Computed values

When the reaction SiH3CH3(g) → SiH2CH3* + H* (dissociative adsorption) at two neighbouring rebonded atoms at a step's foot (bare Si and bare Si) on Si(001)-(2×1):H surface with SB steps of the rebonded type, bare only at the reaction site (surface cell area 4.73 nm²) is calculated with transition-state theory on r2SCAN+rVV10 (remark: this method missed its lab check on barriers; the saddle may be that of another motion), the common logarithm of the rate constant in s⁻¹ for the adsorbed reactant to cross the barrier at 800 °C is 11.9.
When the reaction NH2* + aniline → NHPh* + NH3 (surface group's replacement) on (101) face of α-cristobalite (SiO₂) bearing 4.9 NH₂ per square nanometre (1.63 nm² surface cell) is calculated with transition-state theory on rev-vdW-DF2//r2SCAN+rVV10 (remark: not checked against measurements; the surface is metastable, as it has a lower form), the lg(k/s⁻¹) for passage over the barrier from the adsorbed state at 100 °C is -6.4, the lg(k/s⁻¹) for passage over the barrier from the adsorbed state at 200 °C is -2.5, the lg(k/s⁻¹) for passage over the barrier from the adsorbed state at 300 °C is 0.1 and the lg(k/s⁻¹) for passage over the barrier from the adsorbed state at 400 °C is 1.9.
When the reaction Ge2H6(g) → Ge2H5* + H* (dissociative adsorption; Ge2H5 goes to the Ge atom and H to the Si atom) at the two atoms of one dimer (bare Si and bare Ge) on H/Si(001)-(2×1), H-covered everywhere but the reaction site (surface cell area 2.36 nm²) is calculated with transition-state theory on r2SCAN+rVV10 (remark: this method missed its lab check on barriers), the common logarithm of the rate constant in s⁻¹ for the adsorbed reactant to cross the barrier at 800 °C is 11.1 and the common logarithm of the rate constant in s⁻¹ for the adsorbed reactant to cross the barrier at 1000 °C is 11.3.
When the reaction O-H* + (O)2GaEt* → (O)3Ga* + C2H6 (later ligand exchange; following O-H* + GaEt3 → O-GaEt2* + C2H6 and then O-H* + O-GaEt2* → (O)2GaEt* + C2H6; the grafted Ga is bonded to two O and two OH of the surface) on hydroxylated β-Ga₂O₃(010) surface (5.8 terminal OH nm⁻², 5.8 bridging OH nm⁻²) (surface cell area 1.37 nm²) is calculated with transition-state theory on RPBE//r2SCAN+rVV10 (remark: r2SCAN+rVV10 missed its lab check on barriers), the log10 of the rate coefficient for crossing the barrier, in s⁻¹, at 100 °C is -6.2, the log10 of the rate coefficient for crossing the barrier, in s⁻¹, at 200 °C is -2.1, the log10 of the rate coefficient for crossing the barrier, in s⁻¹, at 300 °C is 0.5 and the log10 of the rate coefficient for crossing the barrier, in s⁻¹, at 400 °C is 2.4.
We ran transition-state theory on rev-vdW-DF2//r2SCAN+rVV10 on the reaction SiMe3* → SiMe2* + Me* (further dissociation; following SiMe3(NMe2) → SiMe3* + NMe2*; the grafted Si is bonded to three W of the surface) on bare W(110) (1.13 nm² cell) (remark: not checked against measurements) and found that its log10 of the rate coefficient for crossing the barrier, in s⁻¹, at 100 °C is 6.9, its log10 of the rate coefficient for crossing the barrier, in s⁻¹, at 200 °C is 8.2, its log10 of the rate coefficient for crossing the barrier, in s⁻¹, at 300 °C is 9.0 and its log10 of the rate coefficient for crossing the barrier, in s⁻¹, at 400 °C is 9.6.
We ran transition-state theory on r2SCAN+rVV10 on the etch step *MoOCl2 + *Cl → MoOCl3(g) (the Mo is an adatom, and takes Cl from the terrace) on Mo(110) with 5.4 Cl per nm² on its terrace (1.12 nm² cell) (remark: not checked against measurements; a structure isn't fully relaxed; the products lie above the transition state; the saddle may be that of another motion) and found that its log10 of the first-order rate constant in s⁻¹ for barrier crossing from an intermediate at 25 °C is 6.1, its log10 of the first-order rate constant in s⁻¹ for barrier crossing from an intermediate at 250 °C is 8.9 and its log10 of the first-order rate constant in s⁻¹ for barrier crossing from an intermediate at 600 °C is 10.4.
When the reaction O-H* + MoO2Cl2 → O-MoO2Cl* + HCl (first ligand exchange) on anatase TiO₂(001) with a terminal hydroxyl coverage of 4.7 OH/nm² (surface cell area 1.28 nm²) is calculated with transition-state theory on ωB97M-V//r2SCAN+rVV10 (remark: r2SCAN+rVV10 missed its lab check on barriers; a more strongly bound state lies off this path; the products lie above the transition state), the common logarithm of the rate constant in s⁻¹ for the adsorbed reactant to cross the barrier at 100 °C is 5.1, the common logarithm of the rate constant in s⁻¹ for the adsorbed reactant to cross the barrier at 200 °C is 6.6, the common logarithm of the rate constant in s⁻¹ for the adsorbed reactant to cross the barrier at 300 °C is 7.6 and the common logarithm of the rate constant in s⁻¹ for the adsorbed reactant to cross the barrier at 400 °C is 8.3.
When the reaction N-HfCl2(NH2)* + NH3 → N-HfCl(NH2)2* + HCl (co-reactant's ligand exchange; following N-H* + HfCl4 → N-HfCl3* + HCl and then N-HfCl3* + NH3 → N-HfCl2(NH2)* + HCl; the grafted Hf is bonded to one N and three NH2 of the surface) on β-Si₃N₄(0001) bearing 6.0 NH₂ groups and 6.0 NH groups per nm² (surface cell area 1.50 nm²) is calculated with transition-state theory on HSE06-D3(BJ)//r2SCAN+rVV10 (remark: r2SCAN+rVV10 missed its lab check on barriers; the products lie above the transition state), the log₁₀ of the first-order rate constant for crossing the barrier from an intermediate, in s⁻¹, at 300 °C is 3.0 and the log₁₀ of the first-order rate constant for crossing the barrier from an intermediate, in s⁻¹, at 400 °C is 4.4.
We ran transition-state theory on RPBE//r2SCAN+rVV10 on the etch step *TiF2 + *F → TiF3(g) (the Ti is an adatom, and takes F from the terrace) on Ti(0001) at a terrace loading of 3.4 F/nm² (surface unit cell of 1.19 nm²) (remark: not checked against measurements; a higher saddle may lie on the way; its electronic state is in doubt; r2SCAN+rVV10's magnetism here may be an artefact; the products lie above the transition state; the saddle may be that of another motion) and found that its log10 of the rate coefficient for barrier crossing in s⁻¹ at 25 °C is 6.2, its log10 of the rate coefficient for barrier crossing in s⁻¹ at 250 °C is 9.2 and its log10 of the rate coefficient for barrier crossing in s⁻¹ at 600 °C is 10.9.
We ran transition-state theory on HSE06-D3(BJ)//r2SCAN+rVV10 on the reaction 2 N (adatoms) → N2(g) (desorption of a group V dimer) at two adatoms in neighbouring hollows (bare N and bare N) on clean GaN(0001) with N adatoms, strained by +3.0% in its plane (not counting the cost of moving one adatom there from the 2×2 pattern, 1.11 nm² cell) (remark: not checked against measurements; a spin crossing wasn't calculated; the surface rearranged as it relaxed) and found that its log10 of the rate coefficient for crossing the barrier, in s⁻¹, at 700 °C is -3.0, its log10 of the rate coefficient for crossing the barrier, in s⁻¹, at 900 °C is -0.1 and its log10 of the rate coefficient for crossing the barrier, in s⁻¹, at 1100 °C is 1.9.
We ran transition-state theory on rev-vdW-DF2//r2SCAN+rVV10 on the reaction AsH3(g) → AsH2* + H* (dissociative adsorption) at the two atoms of one dimer (bare Si and bare Si) on clean 2×1-reconstructed Si(001) surface with one Sb atom at the nearest like surface site to which the reaction site is not bonded (surface cell area 2.36 nm²) (remark: r2SCAN+rVV10 missed its lab check on barriers) and found that its common logarithm of the rate constant in s⁻¹ for the adsorbed reactant to cross the barrier at 800 °C is 10.5 and its common logarithm of the rate constant in s⁻¹ for the adsorbed reactant to cross the barrier at 1000 °C is 10.9.
We ran transition-state theory on HSE06-D3(BJ)//r2SCAN+rVV10 on the reaction O-H* + O-WF5* → (O)2WF4* + HF (later ligand exchange; following O-H* + WF6 → O-WF5* + HF; the grafted W is bonded to one O of the surface) on hydroxylated (0001) surface of α-Al₂O₃ with a bridging OH density of 15.3 nm⁻² (surface cell area 1.37 nm²) (remark: r2SCAN+rVV10 missed its lab check on barriers) and found that its log10 of the rate coefficient for crossing the barrier, in s⁻¹, at 100 °C is -6.1, its log10 of the rate coefficient for crossing the barrier, in s⁻¹, at 200 °C is -2.4, its log10 of the rate coefficient for crossing the barrier, in s⁻¹, at 300 °C is -0.1 and its log10 of the rate coefficient for crossing the barrier, in s⁻¹, at 400 °C is 1.6.
When the etch step *PtCl2 + *Cl → PtCl3(g) (the Pt is an adatom, and takes Cl from the terrace) on Pt(111) at a terrace loading of 0.9 Cl/nm² (surface unit cell of 1.07 nm²) is calculated with transition-state theory on r2SCAN+rVV10 (remark: not checked against measurements; a higher saddle may lie on the way; its electronic state is in doubt; the products lie above the transition state), the log10 of the rate coefficient for barrier crossing in s⁻¹ at 25 °C is 1.9, the log10 of the rate coefficient for barrier crossing in s⁻¹ at 250 °C is 6.6 and the log10 of the rate coefficient for barrier crossing in s⁻¹ at 600 °C is 9.1.
We ran transition-state theory on rev-vdW-DF2//r2SCAN+rVV10 on the reaction Cl* + H* → HCl(g) (recombinative desorption) at neighbouring atoms of two dimers in one row (Si-Cl and Si-H) on otherwise clean Si0.25Ge0.75(001)-2×1 (2.51 nm² cell) (remark: r2SCAN+rVV10 missed its lab check on barriers; one random arrangement of the alloy; the products lie above the transition state; the saddle may be that of another motion) and found that its log10 of the rate coefficient for crossing the barrier, in s⁻¹, at 300 °C is -4.5, its log10 of the rate coefficient for crossing the barrier, in s⁻¹, at 400 °C is -1.6 and its log10 of the rate coefficient for crossing the barrier, in s⁻¹, at 500 °C is 0.5.
We ran transition-state theory on RPBE//r2SCAN+rVV10 on the etch step *RhCl2 + *Cl → RhCl3(g) (the Rh is an adatom, and takes Cl from the terrace) on Rh(111) at a terrace loading of 4.0 Cl/nm² (surface unit cell of 0.99 nm²) (remark: not checked against measurements; a higher saddle may lie on the way; its electronic state is in doubt; r2SCAN+rVV10's magnetism here may be an artefact; the products lie above the transition state) and found that its log10 of the rate coefficient for barrier crossing in s⁻¹ at 25 °C is 7.8, its log10 of the rate coefficient for barrier crossing in s⁻¹ at 250 °C is 9.9 and its log10 of the rate coefficient for barrier crossing in s⁻¹ at 600 °C is 11.0.